When a neutral Au vacancy (5-fold site) in Y2PdAu3Ga4 (space group P-4m2) (30-atom cell) is calculated with r²SCAN, the mean outward relaxation of the nearest neighbours around the defect is -0.328 angstrom and the maximum atomic displacement in the host lattice is 0.343 angstrom.

We ran GGA-PBEsol on the (110) surface of Mn<sub>3</sub>MoTi<sub>2</sub> (space group P4/mmm) (6.2 Å film) and found that its work function Φ is 4.64 eV.

We ran r2SCAN+D3(BJ)-ATM on neutral O in an interstitial position (O<sub>i</sub>) in AlSr (space group Cmcm) (32-atom cell, Al-rich) and found that its E<sub>form</sub> is -5.33 eV.

When the (100) surface of Ta3Al2 (space group P4/mbm) (10.4 Å film) is calculated with HSE, the work function Φ is 4.27 eV.

When the (100) surface of silver nickelate (space group C2/m) (5.2 Å film) is calculated with GGA-PBEsol, the N(E) within ~0.2 eV of E<sub>F</sub> is 0.344 states/eV per atom, the spin polarization ratio near the Fermi energy is -35.30 % and the maximum site-projected spin moment is 0.620 μ_B.

We ran TM on ordered Ba<sub>0.5</sub>Ca<sub>0.5</sub>NiSi (space group P4mm) and found that its N(E) within ~0.4 eV of E<sub>F</sub> is 0.715 states/eV per atom.

When a Nb atom occupying a W lattice site (Nb<sub>W</sub>) in WV<sub>4</sub>Ti (space group F-43m) (1 in 4) is calculated with LAK (remark: doubtful: it includes the strain energy of another functional's geometry), the substitution energy is 0.26 eV.

When a neutral Al vacancy defect (VAl) in Al<sub>2</sub>Ti (space group I4/mmm) (27-atom cell, Ti-rich) is calculated with GGA-PBEsol, the E<sub>form</sub> is 1.24 eV.

When the (001) surface of Mo<sub>3</sub>Ta<sub>2</sub> (space group P4/mmm) (8.0 Å film) is calculated with HSE, the work function Φ is 3.71 eV.

We ran HSE on a neutral H interstitial in Ba5Bi2O2 (space group P4/mmm) (36-atom cell, from the pure elements) (remark: doubtful: it includes the strain energy of another functional's geometry) and found that its E<sub>form</sub> is 0.25 eV.

When a neutral Sn-on-Zr antisite (4-fold site) in Zr6AuSn2 (space group P31m) (27-atom cell, from the pure elements) is calculated with PET-OMat-S (machine-learned potential), the E<sub>form</sub> is 0.24 eV.

We ran DFT-LDA on a neutral Si vacancy defect (VSi) (site 3 of 5) in Si<sub>4</sub>C (space group Imm2) (30-atom cell, C-rich) (remark: doubtful: it includes the strain energy of another functional's geometry) and found that its E<sub>form</sub> is 1.62 eV.